Computed values

Within r²SCAN+rVV10, tetragonal TiAlN2(001) [rock salt (100)] on top of polar orthorhombic zirconia(110) is found to have a shortest nearest-neighbor distance across the interface of 1.89 Å and a potential step due to the interface dipole of -0.97 eV.
Within r²SCAN+rVV10, cubic V3Sb(110) on top of cubic lead titanate (110) is found to have a shortest nearest-neighbor distance across the interface of 1.85 Å and a potential step due to the interface dipole of 0.73 eV.
Within r²SCAN+rVV10, inverse perovskite Ti3AlN(100) on top of orthorhombic PdP2O6(010) is found to have a shortest nearest-neighbor distance across the interface of 1.98 Å.
Within r²SCAN+rVV10, cubic cobalt monosilicide (110) on top of tetragonal Ba2ZnN2(110) is found to have a shortest nearest-neighbor distance across the interface of 1.69 Å and a potential step due to the interface dipole of 3.09 eV.